Calculations on a (100)-oriented YbRu₂Si₂ surface in I4/mmm, no. 139 (4.1 Å film) with PET-OMat-S (machine-learned potential) yield a surface energy σ of 2.15 J m⁻².
With rev-vdW-DF2, we obtain for a (10-11)-oriented La₄ZnAl₂ surface in R-3m, no. 166 (13.4 Å film) an electronic density of states near the Fermi level (within about 0.2 eV) of 1.080 states/eV per atom.
With SevenNet-0 (machine-learned potential), we obtain for BaRhIrSn₂ in P4/nmm, no. 129 a G_VRH of 13.52 GPa, a VRH-averaged elastic modulus E of 38.58 GPa, an elastic constant C11 of 121.2 GPa, an elastic constant C12 of 63.43 GPa, an elastic constant C13 of 79.36 GPa and an elastic constant C33 of 106.8 GPa.
With DFT (PBEsol), we obtain for La₆InGe₂ in P-62m, no. 189 a volume per atom of 29.3 Å^3/atom.